Computed values

[r2SCAN] orthorhombic MnCa₂O₄ [Cmce, #64]: V/N = 11.5 Å3/atom
[r2SCAN] CsAgCuF5 [C2/c]: V/N = 16.4 Å3/atom